compound; symmetry; case; method; remark; result
the first transition state in the aqueous cleavage of the W-O bond of WO2(OH)-OWO2OH (a cluster model of WO3) by NH3; -; "3 further explicit waters, etchant at 1 mol/L, a path on which the metal first binds the new group; at this point: W-N forms and H transfer"; ωB97M-V/SMD//B3LYP-D4; -; "W-O Wiberg bond order (bond to the leaving group) 0.86; intrinsic atomic orbital charge on the central W 2.13 e; intrinsic atomic orbital charge on the leaving O -0.83 e; W-N Wiberg bond order (forming bond) 0.05"
gaseous B(OMe); -; name: methoxoboron; r²SCAN-D4//ωB97X-D3(BJ); not checked against measurements; "vertical ionization energy 8.99 eV; adiabatic ionization energy 8.68 eV"
the gas-phase dissociative electron attachment e⁻ + NiCpF → NiCp⁻ + F; -; -; r²SCAN-D4//ωB97X-D3(BJ); "not checked against measurements; a ground state's spin is unsure"; thermochemical threshold energy at 0 K 4.63 eV
the reactant complex of the gas-phase ligand exchange AlH(CH3)2 + AlH3 → AlH2(CH3) + AlH2(CH3); -; singlet; ωB97X-D3(BJ); -; "entropy at 298 K and 1 bar relative to the separated reactants -158.5 J/(mol K); Al-Al distance (additional bond between the two reactants) 2.59 Å; Al-Al Mayer bond order (additional bond between the two reactants) 0.34; H-Al distance (additional bond between the two reactants) 1.72 Å; H-Al Mayer bond order (additional bond between the two reactants) 0.50; total Hirshfeld charge on the first reactant's atoms 0.04 e"
interstitial H near the a-Al2O3/a-SiO2 interface; -; z = 5.1 Å into a-SiO2 (z = 0 at interface 1), nearest bonded atoms 1 O at q = +1 and 1 Si at q = -1; TASK; "one site in one model; its depth differs with its charge; the same calculation in HSE06 missed its lab check"; effective correlation energy U (charge 0) -2.80 eV
CHOH adsorbed on the Ru(10-15) surface; -; -; rev-vdW-DF2; this method missed its lab check; formation energy (against CH4(g), H2O(g) and H2(g)) 0.85 eV
AlCu; C2/m, no. 12; titanium at the copper position, Cu sublattice 4i, first neighbor Al, first-neighbor distance 2.49 Å, cell choice β = 125°; r²SCAN + defect scattering theory; not checked against measurements; "residual resistivity in the dilute limit (averaged over directions) 40.0 μΩ cm per at.%; residual resistivity in the dilute limit (along a) 49.9 μΩ cm per at.%; residual resistivity in the dilute limit (along b) 32.9 μΩ cm per at.%; residual resistivity in the dilute limit (along c) 32.9 μΩ cm per at.%"
B in place of one Rh atom 0.8 Å below the Si-terminated MnP-type RhSi(011) surface; -; axes b < a < c, B relaxes off the site; BEEF-vdW on rescaled rev-vdW-DF2 geometries; the same calculation in rev-vdW-DF2 missed its lab check on pure metals; "substitution energy (B taken from gaseous BH3 minus 3/2 H2, Rh returned to solid Rh) 2.10 eV; segregation energy (from the like site 3.3 Å deep, negative if this site is favored) -0.56 eV"